rev-vdW-DF2 gives the surface reaction Rh(CH$_{2}$CHCH$_{2}$)* + H* = Rh* + CH$_{3}$CHCH$_{2}$* on the (111) facet of Rh (remark: the saddle is only one stage's, and another may be higher; DFT didn't follow the whole path) a transition-state Rh–C bond length for the bond being broken of 2.48 Å, a C-H bond length in the transition state (forming bond) of 1.10 Å, a ν$_{imag}$ of the transition state (magnitude, slab frozen) of 17 1/cm, a net Bader charge on the adsorbate in the activated complex of -0.02 e and a zero-point energy contribution to the forward activation barrier of 0.08 eV.